| Formula | Space group | Functional | Calculated band gap [eV] |
|---|---|---|---|
| V3Cr2Al | P4/mmm | GGA-PBEsol | 0.0 |